When ordered Hf₀.₂₅Ti₀.₇₅O₂ (Immm, No. 71) is calculated with SevenNet-l3i5+D3(BJ) (machine-learned potential), the heat of formation is -3.17 eV/atom.
When Mg4Se3S5 (P1) is calculated with r2SCAN+D3(BJ)-ATM (remark: doubtful: it includes the strain energy of another functional's geometry), the heat of formation is -1.00 eV/atom.
We ran PBE on CoCuSbAs (P3m1, No. 156) and found that its heat of formation is -0.01 eV/atom.
When Y₂ScAlN₄ (R3m, No. 160) is calculated with SCAN (remark: doubtful: it includes the strain energy of another functional's geometry), the heat of formation is -1.78 eV/atom.